Computed values

We ran r²SCAN+rVV10 on the In2Se3-tet/CdI2 vdW heterojunction and found that its binding energy per unit area is 10.27 meV/Å², its vertical distance between the layers is 3.719 Å and its interfacial dipole is 0.038 eV.
When Pm-3m TiIr3(100) on Cmce Ba2PdF6(100) is calculated with r²SCAN+rVV10 with HSE06 band edges (remark: this method failed a lab check: a barrier's change between two metals on one substrate), the electron Schottky barrier is 1.06 eV and the hole Schottky barrier is 2.97 eV.
We ran r²SCAN+rVV10 with HSE06 band edges on Sb(0001) on LaPO4(001) (monazite structure) and found that its electron Schottky barrier is 3.28 eV.
When Pnma Sn2S3(001) on P21/c As2S3(010) is calculated with r²SCAN+rVV10, the interfacial work of separation is 0.24 J m⁻², the minimum distance across the interface d_min is 3.25 Å and the interfacial dipole is 0.09 eV.
We ran r²SCAN+rVV10 with HSE06 band edges on a cubic CdS(110)/ferroelectric orthorhombic HfO2(110) heterostructure and found that its VBO (CdS − HfO2) is 1.37 eV and its CBO (CdS − HfO2) is -2.56 eV.
We ran r²SCAN+rVV10 on P63/mmc GaSe(0001) on Fm-3m BaTe(100) and found that its interfacial work of separation is 0.25 J m⁻², its minimum distance across the interface d_min is 3.65 Å and its interfacial dipole is 0.13 eV.
We ran r²SCAN+rVV10 on Cu3Au(111) deposited on SiC(110) (zinc blende type) and found that its interface distance d_int is 1.96 Å.
We ran a dielectric-dependent hybrid with spin–orbit coupling on β-Al1.25In0.5Ga0.25O3/β-Ga2O3 on β-Ga2O3(010) and found that its CBO (β-Ga2O3 − β-Al1.25In0.5Ga0.25O3) is -0.429 eV, its computed bandgap of β-Al1.25In0.5Ga0.25O3 is 5.590 eV and its computed bandgap of β-Ga2O3 is 5.041 eV.
When Al0.1875Ga0.8125As0.3125P0.125Sb0.5625/InP on InP(001) is calculated with HSE06 with spin–orbit coupling, the CBO (InP − Al0.1875Ga0.8125As0.3125P0.125Sb0.5625) is -0.415 eV, the VBO (Al0.1875Ga0.8125As0.3125P0.125Sb0.5625 − InP) is 0.751 eV, the computed bandgap of Al0.1875Ga0.8125As0.3125P0.125Sb0.5625 is 1.048 eV and the computed bandgap of InP is 1.384 eV.
We ran r²SCAN+rVV10 on I-42d CuAlSe2(110) on P-4m2 AlGaAs2(112) [zincblende (110)], fit 3 (remark: not checked against measurements) and found that its VBO (CuAlSe2 − AlGaAs2) is 0.02 eV and its CBO (CuAlSe2 − AlGaAs2) is 0.16 eV.
When 1L-WS2 contacted by NbC(100) is calculated with r²SCAN+rVV10, the work of adhesion W_adh for rigid separation is 0.633 J m⁻², the vertical distance between the monolayer and the surface is 3.019 Å, the contact work function is 3.686 eV and the ΔE_vac on adding the sheet is 0.384 eV.
When Ir(111) deposited on Ti-terminated Mn5Si3-type Ti5Si3(10−11) is calculated with r²SCAN+rVV10, the interface distance d_int is 1.48 Å.